Computed values

Within PBEsol, the (11-20) surface of ZrSiC2 in R3m (4.9 Å film) is found to have a surface formation energy of 1.77 J/m^2.